With PBEsol, we obtain for a neutral O vacancy defect in CaRu₂O₆ in P3̄1m (periodic cell with 27 atoms) (remark: doubtful: the moment doesn't fit the electron count, so bands are partly filled on this k-mesh) a net spin magnetic moment per cell of 1.221 μ_B and a maximum atom-resolved spin moment of 0.399 μ_B. With PBEsol+DMFT, we obtain for Mn substituting for Cu (site 2 of 2) in Y2Cu2Te in P-6m2 (5.56% Mn) a largest paramagnetic-state d-shell local moment at long times of 3.031 μ_B and a maximum instantaneous local moment of a d shell of 3.280 μ_B. With r²SCAN, we obtain for In substituting for Sn in Mg4HfSnO8 in F-43m (1 in 4) a calculated largest eigenvalue gap in the neighborhood of the Fermi level of 3.343 eV and a calculated gap between the highest occupied and lowest unoccupied levels of 0.000 eV. With r2SCAN+rVV10+SOC, we obtain for Pt₅Al (110) in P4/mmm (9.8 Å thick film) a DOS within ~0.2 eV of EF of 0.991 states/eV per atom. With r²SCAN, we obtain for a substitutional Sn impurity at the Zr site in Hf₄ZrC₄N in R3m (1/4 substitution) a DOS within ~0.4 eV of EF of 0.147 states/eV per atom. With r²SCAN, we obtain for Sn substituting for Sb (next to 2 Ga and 2 In) in InGa4P2Sb3 in Cm (1 in 9) a DOS within ~0.4 eV of EF of 0.064 states/eV per atom. Calculations on a neutral Ge vacancy in BaZn2GeSi in I4mm (25-atom cell) with r²SCAN yield a DOS within ~0.4 eV of EF of 0.232 states/eV per atom. With SCAN+rVV10, we obtain for altaite (PbTe) a calculated band-gap energy of 0.84 eV. In experiments on it, the band gap is 0.29 eV (NaCl type, at L). Calculations on Cd₅ZnS₅Te in Cm with TPSS yield a calculated largest eigenvalue gap in the neighborhood of the Fermi level of 0.693 eV and a calculated gap between the highest occupied and lowest unoccupied levels of 0.693 eV. Calculations on SrRuCoAs₂ in I4̄m2 with PBEsol yield a DOS within ~0.4 eV of EF of 0.473 states/eV per atom. With r²SCAN, we obtain for a neutral Au vacancy defect (site 2 of 4) in Au₃CuSn₄ in P3̄m1 (vs. pure elements, 48 atoms/cell) a defect formation energy of 0.50 eV. Calculations on V₁₁Pt (001) in Immm (12.4 Å thick film) with r²SCAN yield a WF of 4.79 eV.